{"compound": "orthorhombic ordered Sr₀.₅Ca₀.₅SeS", "space_group": "#22", "method": "HSE06+D3", "calculated min. direct gap [eV]": 2.82, "ρ_calc [g/cm3]": 4.19, "E_compound − E_competing phases [meV/atom]": 75}
{"compound": "orthorhombic MgHSCl", "space_group": "#31", "method": "DFT-r2SCAN", "ρ_calc [g/cm3]": 2.21}